At the LAK with a full core hole on r²SCAN geometries level, an O atom (of a hydroxyl; neighbours Zn at 2.04 Å (which has 4 O), Zn at 2.09 Å (5 O), In at 2.15 Å (6 O); H at 0.987 Å; 0.99 Å from the defect) at interstitial H (charge +1; as a hydroxyl; nearest metals Zn at 2.4 Å, Zn at 2.5 Å, Zn at 2.6 Å, In at 2.7 Å and Zn at 2.9 Å) in InGaZnO4 in the amorphous phase (1 eV broadening, energy scale calibrated to ZnO's measured peak) (remark: such values missed their lab check; a learned potential made the glass; includes a lasting rearrangement of the glass) shows an oxygen K-edge photoabsorption onset (defined by σ reaching 0.25 Mb) of 533.81 eV, a center of gravity of the O K-edge absorption from 528 to 548 eV of 539.46 eV, an E_peak (O K-edge XAS, peak 1 of 2) of 536.6 eV and an O K-edge absorption peak energy (2nd of 2 peaks) of 539.0 eV.